SrMgAu2Ge2 (11-20) in P-3m1, 6.6 Å film; r2SCAN meta-GGA; E_surf 0.9 J m-2
Ag2AlF5 (010) in Immm, 14.0 Å film; r2SCAN meta-GGA; E_surf 0.7 J m-2